Task: estimate the PET-OMat-S (machine-learned potential) result for ordered Ba2Sn0.75Ge0.25P2 (space group P1) (-2.4% biaxial strain in the (001) plane).
Answer: volume per atom 31.2 Å³ per atom

Task: estimate the HSE12s+SOC result for Sc4PSe3 (space group I4/mmm).
Answer: volume per atom 19.8 Å³ per atom

Q: What does DFT-PBEsol give for L21 Ni2MnGa?
A: The volume per atom is 11.6 Å³ per atom.

Task: estimate the vdW-DF-cx result for CaPbTe2 (space group P4/mmm) (on the lattice of CaSnTe2).
Answer: me* 0.13 mₑ